Simulation summary

Within PET-MAD-S 1.6 (machine-learned potential), Pt on the Ru site (Pt_Ru) in Nb4RuV (space group P4/mmm, #123) (1 in every 4 substituted) is found to have a substitutional energy of -0.3 eV.
Within PET-OMat-S (machine-learned potential), Au substituting for Rh in Zr6RhSn (space group Pm-3) (1 in 4) is found to have a substitutional energy of -0.4 eV.
Sn on the Sb site (Sn_Sb) in AsSbSe2Y4 (space group P2/m, #10) (1 in every 4 substituted) was studied in r2SCAN, where its substitutional energy equals 0.9 eV.
S on the O site (S_O) in Hf6O (space group C2/m, #12) (1 in every 4 substituted) was studied in PBEsol, where its substitutional energy equals 3.2 eV.
Br on the S site (Br_S) in Cu2HgS2Se2Sn (space group C2, #5) (1 in every 8 substituted) was studied in r2SCAN, where its substitutional energy equals 0.5 eV.
Within r2SCAN, Zr on the La site (Zr_La) in As2LaRh5Sr (space group P4/mmm, #123) (1 in every 4 substituted) is found to have a substitutional energy of -1.0 eV.
Within r2SCAN+rVV10, Co on the Ni site (Co_Ni) in CuNiTi4 (space group P4/mmm, #123) (1 in every 4 substituted) is found to have a substitutional energy of 0.2 eV.
B at the Zn position in kesterite Cu<sub>2</sub>ZnGeTe<sub>4</sub> (1/5 substitution) was studied in r2SCAN+rVV10, where its substitutional energy equals 2.6 eV.
Ta substituting for Cd in Cd2GeAs4 (space group Pnma) (1 in 8) was studied in PBEsol (remark: doubtful), where its substitutional energy equals 1.2 eV.
Within HSE06, Ca on the Ti site (Ca_Ti) (6-fold site) in OTi (space group P-62m, #189) (1 in every 18 substituted) is found to have a substitutional energy of 1.3 eV.
Within r2SCAN, Pb on the Al site (Pb_Al) (site 3 of 3) in Al3HfNi4 (space group P4/mmm, #123) (1 in every 12 substituted) is found to have a substitutional energy of 2.6 eV.
Within PBEsol, P on the As site (P_As) in AsHfRh (space group Pnma, #62) (1 in every 8 substituted) is found to have a substitutional energy of -0.9 eV.